Simulation summary

## a Si dangling bond (backed by two Si and one O) near the interface of HfSiO4 on Si(001), 0.7 Å into the Si from interface 1, the upper (001) face of Si against HfSiO4, total charge 0, reaction: Si• + HF → Si-F + H
r2SCAN+rVV10 results
remark: one path at one site in one model; the released atom ends up bonded, not free; not checked against measurements
EIS relative to neutral DB + HF(g): -0.49 eV
transition-state energy relative to the isolated neutral dangling bond and gas-phase HF: 0.48 eV
formation energy of the final state from the neutral dangling bond and gas-phase HF: -1.34 eV

## Si dangling bond back-bonded to two N and one O near the Si2N2O/Si(001) interface, 3.4 Å into the amorphous Si2N2O from interface 2, total charge 0, reaction: Si• + HF → Si-F + H
HISS results
remark: one path at one site in one model; the released atom ends up bonded, not free; an end point may not be fully relaxed; the path dips below its start; the reactants have a lower arrangement; not checked against measurements
EIS relative to neutral DB + HF(g): 0.30 eV